| Crystal | Theory | Length of the breaking O-H bond in the transition state [Å] | Absolute value of the transition-state imaginary frequency, frozen slab [cm⁻¹] | net Bader charge of the adsorbate at the transition state [e] | Zero-point energy correction to the forward activation energy [eV] |
|---|---|---|---|---|---|
| COOH(a) → CO2(a) + H(a) on the Mo(110) facet | rev-vdW-DF2 | 1.30 | 1477 | -1.33 | -0.20 |